First-principles data

Within r2SCAN+rVV10, a neutral Te vacancy in LiCu2TaTe4 in P-42m (Te-rich) is found to have a formation energy of 3.45 eV.

V<sub>Hf</sub><sup>×</sup> in hafnium antimonide (Hf<sub>2</sub>Sb) in I4/mmm (in the hafnium-rich limit) was studied in DFT (PBEsol), where its formation energy equals 1.20 eV.

V<sub>Ni</sub><sup>×</sup> in TaNiPt<sub>2</sub> intermetallic in I4/mmm (in the nickel-rich limit) was studied in r2SCAN meta-GGA, where its formation energy equals 1.05 eV.

Within r2SCAN meta-GGA, a neutral N vacancy in Hf26Nb2Mo4C19N13 in P4/mmm (N-rich) is found to have a formation energy of 3.87 eV.

Within r2SCAN+U, v<sub>Si</sub><sup>×</sup> in FHMgO<sub>11</sub>Si<sub>4</sub>V<sub>2</sub> in P-1 (in the silicon-rich limit) is found to have a formation energy of 4.90 eV.

Within r2SCAN meta-GGA, V<sub>Sr</sub><sup>×</sup> in strontium aluminum oxide (Sr<sub>2</sub>Al<sub>3</sub>O<sub>6</sub>) in I-43m (in the strontium-rich limit) is found to have a formation energy of 2.72 eV.

A neutral Se vacancy in LiCa2AsSe in P63/mmc (Se-rich) was studied in r2SCAN+rVV10, where its formation energy equals 5.15 eV.

A neutral S vacancy in Sr6Cd2As2S5 in R-3m (S-rich) was studied in r2SCAN meta-GGA, where its formation energy equals 5.29 eV.